Simulation summary

Compound	System	Theory	Remark	Zr-N bond distance [Å]	Smallest bonded Zr–Cl distance [Å]	Maximum Zr–Cl bond length [Å]	d_min(Zr_ads–O_surf) [Å]	Maximum Zr–O bond distance to the substrate [Å]	Height above the topmost non-hydrogen atom of the adsorbate-free surface [Å]
α-cristobalite SiO2(101) with 4.9 single silanols per nm²	Zr atom (in Cl2H2NZr; bonded to N and 2 Cl, and to 2 O of the surface) of the adsorbed product of the step O-ZrCl3* + NH3 → O-ZrCl2(NH2)* + HCl (earlier: ZrCl4 binds at O-H and loses Cl as HCl), coverage 0.61 per nm²	r²SCAN+rVV10	the product may have lower forms	2.07	2.35	2.42	1.94	2.41	1.3